amorphous InGaZnO4, O atom (bonded to 2 In and 1 Ga; 3.54 Å from the defect) at an O vacancy (charge 0; the missing O was bonded to 3 In and 1 Zn; nearest metals In at 1.7 Å, Zn at 1.7 Å, In at 2.3 Å, In at 2.6 Å and Ga at 3.6 Å) by r2SCAN (remark: such values missed their lab check; a learned potential made the glass) -> oxygen-17 quadrupolar coupling C_Q 6.05 MHz, EFG tensor asymmetry 0.31